H adatom on Rh(211) precovered with 7.5 CH$_{3}$ per nm², surface cell area 1.07 nm²
functional: rev-vdW-DF2
shortest bond from adsorbate H to surface Rh: 1.83 Å